DFT results

Q: What does PBEsol give for a two-dimensional crystal of Bi5SbSe9?
A: The electron band mass is 0.11 m₀.

Q: What does SevenNet-l3i5 (machine-learned potential) give for monoclinic ordered Zr0.25Ti0.75Si (P21/m, #11)?
A: The volume per atom is 15.7 A^3/atom.

Task: estimate the GFN1-xTB (tight binding) result for monoclinic GeSi2 (Cm, #8) (+1% [010] uniaxial strain).
Answer: total energy per atom referenced to zero strain 0.787 meV/atom and σ_uniaxial (tensile > 0) 1.108 GPa

Q: What does PBEsol give for tetragonal Ba3Zr2O7 (I4/mmm, #139)?
A: The formation enthalpy is -3.31 eV atom⁻¹.

Task: estimate the GFN1-xTB (tight binding) result for rhombohedral Ti4WC5 (R-3m, #166) ((0001) in-plane biaxial strain of +1.6%, no out-of-plane cell relaxation).
Answer: total energy per atom referenced to zero strain 9.303 meV/atom and average in-plane stress (tensile positive) 9.331 GPa

Q: What does LDA give for monoclinic NbSe2Br2 (C2/m, #12) ((001) in-plane biaxial strain of +3.6%, no out-of-plane cell relaxation)?
A: The electron band mass is 0.56 m₀.

Q: What does PET-OMat-S (machine-learned potential) give for trigonal GaAl4BN6 (P3m1, #156)?
A: The formation enthalpy is -1.09 eV atom⁻¹.

Task: estimate the GLLB-SC result for 2H-SnS2 (P-3m1, #164).
Answer: orientationally averaged effective hole mass (harmonic average) 0.767 m₀

Task: estimate the LDA result for SiGe (Pmm2).
Answer: distance from germanium to the furthest atom in its first coordination sphere 2.429 Å

Q: What does PBE give for K2NaScF6 (I4/mmm)?
A: The lattice parameter a is 6.079 Å, the unit-cell parameter c is 8.601 Å, the ρ_calc is 2.718 g/cm³ and the average nearest-neighbor distance ⟨dNN⟩ is 2.253 Å.

Q: What does PBEsol give for Al4Zr2C5 (R-3m) (-0.75% biaxial strain in the (0001) plane)?
A: The DOS within ~0.4 eV of EF is 0.175 states/eV per atom, the total energy per atom referenced to zero strain is 2.017 meV/atom and the average in-plane stress (tensile positive) is -3.634 GPa.

Q: What does PET-OMAD-S (machine-learned potential) give for trigonal ZrMo3N4 (P-3m1, #164)?
A: The C44 is 262.8 GPa.